Computed values

When Ca3Al2Te6 (space group R3) is calculated with DFT (PBEsol), the volume is 37 Å³ per atom. We ran HSE06 hybrid DFT on CuAu-ordered CuInS2 (-0.5% isotropic strain within the (001) plane) and found that its calculated smallest direct gap is 1.214 eV, its energy relative to the unstrained cell is 0.276 meV/atom and its mean in-plane stress, positive in tension is -0.412 GPa. In experiments on unstrained CuInS2 (chalcopyrite, I-42d), the band gap is 1.53 eV. We ran optB88-vdW on MnCo (space group Pm-3m) (+3.6% (110) biaxial strain, out-of-plane dimension fixed) and found that its density of states within about 0.2 eV of the Fermi level is 0.931 states/eV per atom, its mean Fermi velocity is 3.162 10⁵ m/s, its spin polarisation near the Fermi level is 80.57 %, its largest spin moment on one atom is 2.916 μB, its energy relative to the unstrained cell is 38.40 meV/atom and its mean in-plane stress, positive in tension is 13.69 GPa. When Mg2Si (space group Fm-3m) (+2% strain applied along the [111] axis) is calculated with r2SCAN meta-GGA, the calculated smallest direct gap is 2.266 eV. As measured, unstrained Mg2Si (Fm-3m) has a smallest direct gap of 2.17 eV. We ran r2SCAN+D3(BJ) on Rb2CdFCl3 (space group Immm) and found that its hole mass (harmonic mean over directions) is 1.108 m_e. When Ti2NiAu (space group P4mm) is calculated with DFT-LDA, the density of states within about 0.2 eV of the Fermi level is 0.771 states/eV per atom and the mean Fermi velocity is 2.867 10⁵ m/s. When Cs2Cd2SSe2 (space group C2/m) (+2% (100) biaxial strain, out-of-plane dimension fixed) is calculated with RS-DDH, the calculated smallest direct gap is 2.850 eV. We ran DFT (PBEsol) on MgBeCd4Se2Te4 (space group C2) ([010] axis strained by +2%, remaining dimensions unchanged) and found that its energy relative to the unstrained cell is 2.036 meV/atom and its uniaxial stress, positive in tension is 1.101 GPa. When PdCuBiO (space group P4/nmm) is calculated with r2SCAN meta-GGA (remark: without LO-TO splitting), the highest zone-center phonon is 538 cm⁻¹. When NbW (space group Fd-3m) is calculated with PET-OMat-S (machine-learned potential), the volume is 17 Å³ per atom. When Mg2AlNbO6 (space group Fm-3m) is calculated with DFT (PBEsol), the volume is 11 Å³ per atom. When AgCu8 (space group I4/mmm) is calculated with DFT (PBEsol) (remark: doubtful: the k-mesh, or the interpolation on it, may be too coarse), the density of states within about 0.2 eV of the Fermi level is 0.305 states/eV per atom.